DFT results

* step MoO₂F₂* + H* → MoO₂F* + HF* on Mo(110) with a preadsorbed H coverage of 10.7 nm⁻², surface cell area 1.12 nm²: optB88-vdW//rev-vdW-DF2 (remark: the same calculation in rev-vdW-DF2 missed its lab check on clean surfaces' barriers; the barrier may be too high, as the path starts above the reactants' lowest state; only an estimate, as no saddle converged) E_a relative to separately adsorbed reactants 1.97 eV
* surface reaction Ir(CH₂CHCH₂)₃* + O* ⟶ Ir(CH₂CHCH₂)₂* + CH₂CH(CH₂)O* on the Ir(211) slab: r2SCAN+rVV10//rev-vdW-DF2 (remark: the same calculation in rev-vdW-DF2 missed its lab check; the path may rise further; a much lower path may exist; only an estimate, as no saddle converged; further bonds break past the saddle) E_a relative to separately adsorbed reactants 6.07 eV
* reaction RuCp2* + O* → Ru(cyclo[CCHCHCHCH])(Cp)* + OH* on Ru(0001): rev-vdW-DF2 (remark: this method missed its lab check) E_a relative to separately adsorbed reactants 0.83 eV
* reaction Rh(cod)(Cp)* + O* → Rh(cyclo[CCHCHCHCH])(cod)* + OH* on Rh(111) precovered with 7.6 O per nm², 1.57 nm² cell, cod: 1,5-cyclooctadiene: rev-vdW-DF2 (remark: this method missed its lab check on clean surfaces' barriers; the layer rearranges into a higher form than its reference, and a lower one may exist; the search may have missed a lower arrangement of the layer) E_a relative to separately adsorbed reactants 0.52 eV